Compound; System; Functional; Remark; Result
bare AlN(10-10); "B atom (in B2H6; bonded to 3 H, and to N of the surface) of reacted B2H6 (rearranged), coverage 1.08 per nm²"; r2SCAN+rVV10; other products may be lower; "shortest bond length B-H 1.20 Å; longest bond length B-H 1.39 Å; bond length B-N (to the surface) 1.51 Å; height above the adsorbate-free surface's top heavy atom 1.3 Å"
clean Co(0001); "B atom (in B2H5; bonded to 3 H and B, and to 3 Co of the surface) of the adsorbed product of the step B2H6 → H* + B2H5* (B2H6 dissociates at its B-H bond), surface coverage 1.19 nm⁻²"; r2SCAN+rVV10; the product may have lower forms; "shortest bond length B-H 1.29 Å; longest bond length B-H 1.35 Å; bond length B-B 1.77 Å; shortest bond length B-Co (to the surface) 2.01 Å; longest bond length B-Co (to the surface) 2.19 Å; height above the adsorbate-free surface's top heavy atom 1.6 Å"